Computed values

PET-OMat-S (machine-learned potential) run on CaMnOS (Cmc2₁, No. 36), (100)-oriented surface, 7.5 Å film (remark: not the ground state; doubtful: the cells may differ in a second way, such as a distortion that only some of them made, so their differences needn't come from the stated change) finished: surface energy = 0.59 J/m²